Calculated properties

When AlH3(N(CH3)3) adsorbed on Rh(111) precovered with 1.9 acac per nm² (1.57 nm² cell, acac: acetylacetonate) is calculated with optB88-vdW//rev-vdW-DF2 (remark: the same calculation in rev-vdW-DF2 missed its lab check on clean surfaces; it may split as it lands; the clean surface's cell may differ in width), the change in adsorption energy from the clean surface (positive if weaker) is 0.23 eV. When SiCl4 on Co/Si-terminated CoSi(100) with 6.8 preadsorbed Cl atoms/nm² (slab area 1.17 × 10⁻¹⁴ cm² per cell) is calculated with RPBE//rev-vdW-DF2 (remark: the same calculation in rev-vdW-DF2 missed its lab check on clean surfaces; it binds differently on the clean surface), the change in adsorption energy from the clean surface (positive if weaker) is 0.02 eV. When SiH3N(CH3)2 adsorbed on Ru/Si-terminated CsCl-type RuSi(110) precovered with 4.1 N(CH3)2 per nm² (slab area 0.97 × 10⁻¹⁴ cm² per cell) is calculated with rev-vdW-DF2 (remark: this method missed its lab check on clean surfaces; the surface itself rearranges; the layer rearranges into a higher form than its reference, and a lower one may exist; a pose with a barely broken bond is lower; an adsorbed state may be short-lived; it may split as it lands), the change in adsorption energy from the clean surface (positive if weaker) is 1.23 eV. When RuF5 adsorbed on Al-terminated RuAl(100) precovered with 11.2 F per nm² (1.07 nm² cell) is calculated with RPBE//rev-vdW-DF2 (remark: the same calculation in rev-vdW-DF2 missed its lab check on clean surfaces; the surface itself rearranges; the layer rearranges into a higher form than its reference, and a lower one may exist; it may split as it lands), the change in adsorption energy from the clean surface (positive if weaker) is 4.92 eV. We ran optB88-vdW//rev-vdW-DF2 on SiH3 adsorbed on Si-terminated CoSi2(111) precovered with 2.7 cyclopentadienyl (Cp) per nm² (slab area 1.49 × 10⁻¹⁴ cm² per cell) (remark: the same calculation in rev-vdW-DF2 missed its lab check on clean surfaces; the search may have missed a lower arrangement of the layer; the clean surface's cell may differ in width) and found that its change in adsorption energy from the clean surface (positive if weaker) is 0.09 eV. We ran RPBE//rev-vdW-DF2 on CH3 adsorbed on Mo(110) precovered with 1.1 PhMe per nm² (slab area 1.75 × 10⁻¹⁴ cm² per cell) (remark: the same calculation in rev-vdW-DF2 missed its lab check on clean surfaces; the clean surface's cell may differ in width) and found that its change in adsorption energy from the clean surface (positive if weaker) is 0.05 eV. We ran rev-vdW-DF2 on CH3OH on acac-precovered Ru(10-15) (1.8 acac/nm²) (1.69 nm² cell, acac: acetylacetonate) (remark: this method missed its lab check on clean surfaces; the clean surface's cell may differ in width) and found that its change in adsorption energy from the clean surface (positive if weaker) is -0.46 eV. We ran optB88-vdW//rev-vdW-DF2 on atomic H adsorbate on Si-terminated tetragonal MoSi2(112) with a preadsorbed H density of 4.8 per nm² (slab area 1.65 × 10⁻¹⁴ cm² per cell) (remark: the same calculation in rev-vdW-DF2 missed its lab check on clean surfaces; the clean surface's cell may differ in width) and found that its change in adsorption energy from the clean surface (positive if weaker) is 0.31 eV.